DFT results

[rev-vdW-DF2//r2SCAN+rVV10] OH-covered m-HfO2(-111) (terminal hydroxyls: 2.3 nm⁻², bridging hydroxyls: 2.3 nm⁻²), reaction Hf(NMe2)4 → Hf(NMe2)3* + NMe2* (Hf(NMe2)4 = tetrakis(dimethylamido)hafnium) at a full inhibitor layer of aniline (bound by aniline + OH* → C6H6N* + H2O; 4.6 per nm²), less one molecule per cell,, 1.31 nm² of surface per supercell (remark: not checked against measurements; from a constrained structure, not a true saddle): transition-state energy (relative to the separated reactants) = 3.75 eV, activation barrier (from the adsorbed state) = 4.36 eV, shift of the transition-state energy by the inhibitor (inhibited less uninhibited surface, each at its best site) = 5.43 eV
[rev-vdW-DF2//r2SCAN+rVV10] bare W(110), reaction MoCl5 → MoCl5* (between the inhibitors) at a full inhibitor layer of butanethiol (bound by BuSH → C4H9S* + ½ H2; 6.1 per nm²), less one molecule per cell,, 1.48 nm² cell (remark: not checked against measurements; the inhibitors move aside, over an unknown barrier; the reference layer relaxed to a lower form; the top may be a constrained point on the way into the layer): transition-state energy (relative to the separated reactants) = -0.99 eV
[rev-vdW-DF2//r2SCAN+rVV10] bare (110) face of molybdenum, reaction AlCl3 → AlCl2* + Cl* at a full inhibitor layer of aniline (bound by aniline → C6H6N* + ½ H2; 2.6 per nm²), 1.54 nm² of surface per supercell (remark: not checked against measurements; the inhibitors move aside, over an unknown barrier): transition-state energy (relative to the separated reactants) = 0.39 eV, activation barrier (from the adsorbed state) = 2.01 eV, shift of the transition-state energy by the inhibitor (inhibited less uninhibited surface, each at its best site) = 2.81 eV, reaction energy (from the separated reactants to the adsorbed products) = -0.21 eV
[rev-vdW-DF2//r2SCAN+rVV10] (0001) surface of wurtzite CoO bearing 5.7 bridging OH groups per square nanometre, representing cobalt native oxide, reaction Ru(tmm)(CO)3 → Ru(tmm)(CO)2* + CO (Ru(tmm)(CO)3 = tricarbonyl(trimethylenemethane)ruthenium) at a full inhibitor layer of ethanol (bound by EtOH + OH* → C2H5O* + H2O; 5.7 per nm²), 1.40 nm² of surface per supercell (remark: not checked against measurements; from a constrained structure, not a true saddle; the inhibitors move aside, over an unknown barrier; this method nearly closes the oxide's gap): transition-state energy (relative to the separated reactants) = 3.75 eV, activation barrier (from the adsorbed state) = 4.05 eV, shift of the transition-state energy by the inhibitor (inhibited less uninhibited surface, each at its best site) = 2.84 eV
[optB88-vdW//r2SCAN+rVV10] methylated amorphous SiO2 as a model for SiOCH, with 2.8 Si–CH3 nm⁻² and 1.4 OH nm⁻², reaction O-H* + Ru(EtCp)2 → O-Ru(EtCp)* + EtCpH (Ru(EtCp)2 = bis(ethylcyclopentadienyl)ruthenium) at a full inhibitor layer of (3-aminopropyl)triethoxysilane (bound by APTES + H* → SiC7H18NO2* + C2H6O; 0.7 per nm²), 1.45 nm² of surface per supercell (remark: not checked against measurements; one patch of a glass that a learned potential made; the slab may have a lower form): transition-state energy (relative to the separated reactants) = 1.49 eV, activation barrier (from the adsorbed state) = 2.62 eV, shift of the transition-state energy by the inhibitor (inhibited less uninhibited surface, each at its best site) = 0.68 eV, reaction energy (from the separated reactants to the adsorbed products) = 0.72 eV, reaction energy (from the separated reactants to the separated products) = 2.24 eV
[optB88-vdW//r2SCAN+rVV10] hydroxylated rutile SnO2(110), with 4.7 terminal OH and 4.7 bridging OH per nm², reaction O-[C3H9Si]* + HfCl4 → O-HfCl3* + [C3H9Si]Cl at a full inhibitor layer of (dimethylamino)trimethylsilane (bound by SiMe3(NMe2) + H* → SiC3H9* + C2H7N; 2.3 per nm²), less one molecule per cell,, 1.29 nm² cell (remark: not checked against measurements; from a constrained structure, not a true saddle; sensitive to the slab's thickness): transition-state energy (relative to the separated reactants) = 0.88 eV, activation barrier (from the adsorbed state) = 2.57 eV
[optB88-vdW//r2SCAN+rVV10] bare (111) face of copper, reaction Hf(NMe2)4 → C8H23HfN4* + H* (by C-H scission; Hf(NMe2)4 = tetrakis(dimethylamido)hafnium) at a full inhibitor layer of butyltrihydroxysilane (bound by Si(nBu)(OH)3 → SiC4H11O3* + ½ H2; 5.4 per nm²), 1.48 nm² of surface per supercell (remark: not checked against measurements; a surface atom is drawn up, over an unknown barrier; from a constrained structure, not a true saddle; the reference layer relaxed to a lower form): transition-state energy (relative to the separated reactants) = 2.13 eV, activation barrier (from the adsorbed state) = 2.85 eV
[r2SCAN+rVV10] clean NiAl(110), reaction [C4H9S]* + MoO2Cl2 → Cl* + [C4H9S]MoO2Cl at a full inhibitor layer of butanethiol (bound by BuSH → C4H9S* + ½ H2; 6.5 per nm²), less one molecule per cell,, 0.92 nm² of surface per supercell (remark: not checked against measurements; from a constrained structure, not a true saddle; the products lie above the transition state; the reference layer relaxed to a lower form; the top may be a constrained point on the way into the layer): transition-state energy (relative to the separated reactants) = -0.76 eV